Formula & Symmetry & System & Method & Remark & Result \\
\hline
alpha-FeSi2 & - & -2% uniaxial deformation along [001] & rVV10 & - & lowest optical phonon at the zone centre (negative if imaginary) 226.6 cm⁻¹ \\
Ta4Nb & R-3m, #166 & - & PBEsol & - & lowest optical phonon at the zone centre (negative if imaginary) 109.8 cm⁻¹ \\
Cu2CdGeS2Se2 & Fmm2, #42 & - & HISS & - & lowest optical phonon at the zone centre (negative if imaginary) 58.51 cm⁻¹ \\
Föppl-structure LiO & - & - & r2SCAN & - & lowest optical phonon at the zone centre (negative if imaginary) 135.6 cm⁻¹; mean electronic relative permittivity 2.878; long-wavelength refractive index (mean over directions) 1.696; birefringence (extraordinary less ordinary index) 0.303 \\
HgZn4S4Te & R3m & - & PBEsol & - & lowest optical phonon at the zone centre (negative if imaginary) 26.69 cm⁻¹ \\
BaCaF2 & R-3m, #166 & - & PBEsol & - & lowest optical phonon at the zone centre (negative if imaginary) 106.2 cm⁻¹ \\
Hg4SSeTe2 & R3m, #160 & - & PET-OMat-S (machine-learned potential) & - & lowest optical phonon at the zone centre (negative if imaginary) 17.36 cm⁻¹ \\
ω-Nb & P6/mmm, #191 & +3% uniaxial deformation along [1-100] & HSEsol & - & lowest optical phonon at the zone centre (negative if imaginary) -168.3 cm⁻¹ \\
Hg4S3Te & R3m, #160 & - & r2SCAN & - & lowest optical phonon at the zone centre (negative if imaginary) 13.38 cm⁻¹ \\
SiO2 & C2, #5 & under biaxial strain of -1.6% in the (010) plane & r2SCAN & - & lowest optical phonon at the zone centre (negative if imaginary) 39.26 cm⁻¹ \\
TlPN2 & Fd-3m, #227 & using the CsPN2 cell parameters & r2SCAN & - & lowest optical phonon at the zone centre (negative if imaginary) -149.7 cm⁻¹ \\
MgZr2Sn & I4/mmm, #139 & - & PBEsol & - & lowest optical phonon at the zone centre (negative if imaginary) 111.4 cm⁻¹; resistivity from phonons at 300 K (in the basal plane) 12.60 μΩ cm; resistivity from phonons at 300 K (along c) 54.41 μΩ cm; electron-phonon coupling constant λ 0.234; electrons' mean free path at 300 K 10.75 nm \\
A15 V3Ga & - & under biaxial strain of +3% in the (001) plane & optPBE-vdW & - & lowest optical phonon at the zone centre (negative if imaginary) 63.83 cm⁻¹ \\
InGaAl3N5 & R3m, #160 & - & r2SCAN & - & lowest optical phonon at the zone centre (negative if imaginary) 74.88 cm⁻¹; mean electronic relative permittivity 5.074; long-wavelength refractive index (mean over directions) 2.253 \\
Mn3Ge & Fm-3m & - & MACE-MPA-0 (machine-learned potential) & - & lowest optical phonon at the zone centre (negative if imaginary) 160.1 cm⁻¹ \\
CaZnSi3 & I4mm & - & PET-MAD-S 1.6 (machine-learned potential) & - & lowest optical phonon at the zone centre (negative if imaginary) 73.28 cm⁻¹ \\
Ti3Ru & Immm, #71 & - & PET-OMat-S (machine-learned potential) & - & lowest optical phonon at the zone centre (negative if imaginary) 156.5 cm⁻¹ \\
Cs2SrMgI2Br4 & I4/mmm, #139 & using the Cs2CaMgI2Br4 cell parameters & r2SCAN & - & lowest optical phonon at the zone centre (negative if imaginary) -32.71 cm⁻¹; mean electronic relative permittivity 3.140; long-wavelength refractive index (mean over directions) 1.772; birefringence (extraordinary less ordinary index) 0.029 \\
In3AlAs4 & P3m1 & +1.5% biaxial strain in the (0001) plane & r2SCAN & - & lowest optical phonon at the zone centre (negative if imaginary) 38.74 cm⁻¹ \\
PdPt5Ag2 & Immm, #71 & +0.8% uniaxial deformation along [001] & PET-OMat-S (machine-learned potential) & - & lowest optical phonon at the zone centre (negative if imaginary) 67.16 cm⁻¹ \\
Na2InSbIBr5 & P1, #1 & - & r2SCAN & - & lowest optical phonon at the zone centre (negative if imaginary) 29.01 cm⁻¹; mean electronic relative permittivity 4.532; long-wavelength refractive index (mean over directions) 2.129 \\
TaWS3Te & P3m1 & - & rVV10 & - & lowest optical phonon at the zone centre (negative if imaginary) 21.67 cm⁻¹ \\
B7N5As2 & I-4m2, #119 & - & MACE-MPA-0 (machine-learned potential) & doubtful: it relaxed to a cell whose proportions differ from the given one's by over 8% & lowest optical phonon at the zone centre (negative if imaginary) 123.3 cm⁻¹ \\
Ba4ZnCuO6 & C2/m, #12 & - & r2SCAN & - & lowest optical phonon at the zone centre (negative if imaginary) 57.85 cm⁻¹ \\
Ru2CuAl3 & Amm2, #38 & - & PBEsol & - & lowest optical phonon at the zone centre (negative if imaginary) 90.56 cm⁻¹ \\
LaPdGe2Si & I4mm, #107 & under biaxial strain of +1% in the (100) plane & PBEsol & - & lowest optical phonon at the zone centre (negative if imaginary) 93.79 cm⁻¹ \\
Ta3NbSb4O4 & P1 & - & MACE-MPA-0 (machine-learned potential) & - & lowest optical phonon at the zone centre (negative if imaginary) 48.33 cm⁻¹ \\
Ba3HfZrTiO9 & P3m1, #156 & under biaxial strain of -1% in the (0001) plane & HSE06 & - & lowest optical phonon at the zone centre (negative if imaginary) 85.91 cm⁻¹ \\
CaPtAs2O8 & C2/m, #12 & - & PBEsol & - & lowest optical phonon at the zone centre (negative if imaginary) 56.04 cm⁻¹; mean electronic relative permittivity 4.301; long-wavelength refractive index (mean over directions) 2.074 \\
Ga3AlSbP3 & Pm, #6 & - & GFN1-xTB (tight binding) & - & lowest optical phonon at the zone centre (negative if imaginary) 34.53 cm⁻¹ \\
LaAg2Ga2 & I4/mmm, #139 & - & r2SCAN & doubtful & lowest optical phonon at the zone centre (negative if imaginary) 52.13 cm⁻¹ \\
HfSn2O6 & P-31m, #162 & +2.4% uniaxial deformation along [0001] & r2SCAN & - & lowest optical phonon at the zone centre (negative if imaginary) 107.1 cm⁻¹; mean electronic relative permittivity 4.204; long-wavelength refractive index (mean over directions) 2.050; birefringence (extraordinary less ordinary index) -0.043 \\